formula & system & theory & remark & Si IAO charge (ground state) [e] \\
\hline
Si(001)–SiO$_{2}$ interface model 2 & Si atom (bonded to 1 H at 1.49 Å, 1 O at 1.64 Å and 2 Si at 2.32 to 2.47 Å; bonded to the added H; 1.5 Å into the Si from the interface) at interstitial H (charge 0; spin moment 1 μB; 1.9 Å into the Si from the interface) in a stack & HSE06 & one small model of the interface & 0.69 \\
SiO$_{2}$/4H-SiC stack with (0001) and (000-1) interfaces (model 3) & Si atom (bonded to 1 F at 1.60 Å and 3 C at 1.87 to 1.89 Å; bonded to the added F; 0.7 Å into the 4H-SiC from the interface at the Si face (0001) of 4H-SiC) at a Si dangling bond (backed by three C) with added F (charge 0; 0.1 Å into the amorphous SiO2 from the interface at the Si face (0001) of 4H-SiC) in a stack & HSE06 & one small model of the interface & 1.34 \\
HfO2/nitrided SiO2 on Si(001) & Si atom (bonded to 3 Si at 2.35 to 2.40 Å; 0.0 Å from the defect's centre; 0.5 Å into the Si from the Si/SiO2 interface at the channel's lower face) at a Si dangling bond (backed by three Si) (charge 0; spin moment 1 μB; 0.5 Å into the Si from the Si/SiO2 interface at the channel's lower face) in a stack & HSE06 & one small model of the interface & -0.03 \\